Formula & System & Method & Remark & Result \\
\hline
amorphous GeSe & reaction Ge-Ge + NH3 → Ge-NH2 + H-Ge of one molecule with one Ge-Ge bond, at one 2.6 Å bond picked as typical, with the attacked Ge bonded to 3 Se and 1 Ge, and the leaving Ge to 2 Se and 1 Ge at angles of 94° and 103° to the bond, with the molecule beside it, before it reacts & r2SCAN+rVV10 & a learned potential made the glass; other bonds change too & atoms-in-molecules (AIM) charge on the Ge undergoing attack 0.64 e; AIM charge on the departing germanium atom 0.49 e; Bader charge q of the N from the incoming molecule -1.24 e; AIM charge on the hydrogen atom being transferred 0.42 e \\
a-GeS$_{2}$ & reaction Ge-S + NH3 → Ge-NH2 + H-S of one molecule with one Ge-S bond, at one 2.14 Å bond picked for a low transition state, with the attacked Ge bonded to 3 S, and the leaving S to 2 Ge at an angle of 100° to the bond, with the molecule beside it, before it reacts & r2SCAN+rVV10 & a learned potential made the glass & atoms-in-molecules (AIM) charge on the Ge undergoing attack 1.53 e; AIM charge on the departing sulfur atom -0.73 e; Bader charge q of the N from the incoming molecule -1.30 e; AIM charge on the hydrogen atom being transferred 0.48 e \\